r2SCAN meta-GGA predicts that the (110) surface plane of L12 Au3Ag has a surface energy of 1.0 J/m^2.
r2SCAN meta-GGA gives the (100) surface plane of triclinic PbZn15Ge16As8P24 (P1) (remark: may be polar) a surface energy of 0.9 J/m^2.
r2SCAN meta-GGA gives the (103) surface plane of orthorhombic AuPr2P3 (Pnma) a surface energy of 0.9 J/m^2.
r²SCAN+rVV10 predicts that the (012) surface plane of orthorhombic CuRbSe4 (P212121) (remark: may be polar) has a surface energy of 0.3 J/m^2.
r²SCAN+rVV10 gives the (011) surface of La3Ni (Pnma) (no spin) a surface energy of 1.0 J/m^2.
r2SCAN meta-GGA predicts that the (111) surface plane of cubic W31Ti (Fm-3m) has a surface energy of 3.8 J/m^2.
r2SCAN meta-GGA gives the (0001) surface plane of hafnium indium carbide MAX phase a surface energy of 1.9 J/m^2.
r2SCAN meta-GGA predicts that the (40-1) surface of monoclinic Gd2O3 (C2/m) has a surface energy of 1.1 J/m^2.
r2SCAN meta-GGA gives the (11-22) surface of Pd5AuIn3 (P63/mcm) a surface energy of 1.2 J/m^2.
r²SCAN+rVV10 predicts that the (113) surface plane of orthorhombic GaNbGe (Fdd2) has a surface energy of 2.0 J/m^2.
r2SCAN meta-GGA predicts that the (001) surface plane of monoclinic Zn2Ti4O (C2/m) has a surface energy of 1.8 J/m^2.
r2SCAN meta-GGA gives the (121) surface plane of orthorhombic Rh4Hf3Si4 (Immm) a surface energy of 1.8 J/m^2.
r2SCAN meta-GGA predicts that the (115) surface of Pt15AlSn4 (P4/mmm) has a surface energy of 1.5 J/m^2.
r²SCAN+rVV10 gives the (110) surface of Tl2ErCl5 (Pnma) a surface energy of 0.3 J/m^2.
r2SCAN meta-GGA predicts that the (11-20) surface of K6MgO4 (P63mc) has a surface energy of 0.3 J/m^2.
r²SCAN+U gives the (001) surface plane of monoclinic SrCa3Ni4S8O32 (C2) a surface energy of 0.6 J/m^2.
r2SCAN meta-GGA gives the (110) surface plane of CsCl-type CdSr a surface energy of 0.6 J/m^2.
DFT (PBEsol) predicts that the (023) surface of Mg3RhSn (Cmcm) has a surface energy of 1.0 J/m^2.
r2SCAN meta-GGA gives the (211) surface of Hf2Ni2Pd (P4/mbm) (no spin) a surface energy of 2.0 J/m^2.
r²SCAN+rVV10 predicts that the (010) surface plane of orthorhombic potassium pentafluorotellurate (Pbcm) has a surface energy of 0.2 J/m^2.
r2SCAN meta-GGA gives the (111) surface plane of tetragonal Pb2LaNa (P4/mmm) a surface energy of 0.6 J/m^2.
r2SCAN meta-GGA gives the (100) surface plane of tetragonal Al4C2SeS (I-4) a surface energy of 1.9 J/m^2.
r2SCAN meta-GGA gives the (013) surface of Ti2Ta4Nb5 (P-1) a surface energy of 2.4 J/m^2.
r2SCAN meta-GGA predicts that the (110) surface of Sr2BeSi2O7 (P-421m) has a surface energy of 1.2 J/m^2.
r2SCAN meta-GGA predicts that the (301) surface of Lu2Cu2Sn (P4/mbm) has a surface energy of 1.3 J/m^2.
r2SCAN meta-GGA predicts that the (130) surface of VMnGa5 (Cmmm) has a surface energy of 1.3 J/m^2.
r2SCAN meta-GGA gives the (110) surface of La3Ni3Si7 (Amm2) (no spin) a surface energy of 1.4 J/m^2.
r²SCAN+rVV10 gives the (102) surface of RaSc2O2 (I4/mmm) a surface energy of 0.8 J/m^2.
r²SCAN+rVV10 gives the (10-11) surface of CdZn4Te5 (P3m1) (remark: may be polar) a surface energy of 0.5 J/m^2.
r2SCAN meta-GGA gives the (100) surface plane of monoclinic PdIr7Co24Sc16 (C2/m) a surface energy of 2.1 J/m^2.
r²SCAN+rVV10 predicts that the (0001) surface plane of trigonal InGe2SbTe5 (P3m1) has a surface energy of 0.1 J/m^2.
r2SCAN meta-GGA gives the (01-15) surface plane of rhombohedral AlCo2Fe2 (R-3m) a surface energy of 2.4 J/m^2.